Crystal  Symmetry  System  Method  Calculated smallest valence-to-conduction band gap at the same k-point [eV]
trigonal Al₆P₅As  P3m1  cell parameters taken from Ga₆P₅As  HSE06@PBE  3.010